{"compound": "Ti4InN", "space_group": "P6_3/mmc, No. 194", "method": "r²SCAN", "remark": "the magnetic order is undecided", "net magnetization [μB/atom]": 0.00}
{"compound": "ZnCoFe4O8", "space_group": "R3m, No. 160", "method": "r²SCAN+U", "atomic volume [Å^3/atom]": 10.7}
{"compound": "Mg2Cd3TeS4", "space_group": "I-4m2", "system": "Cu on Mg's site", "method": "the study of a defect (r²SCAN+rVV10, against HSE06's band edges, with one trapped carrier's self-interaction removed)", "ΔE_f of the defect at midgap under optimal growth conditions for its formation [eV]": 0.18, "formation energy of the defect on its preferred site (Fermi level at midgap, most favourable chemical potentials) [eV]": 0.18}
{"compound": "ThNbC2", "space_group": "R-3m", "system": "(10-14) surface", "method": "r²SCAN", "E_surf [J/m²]": 1.08}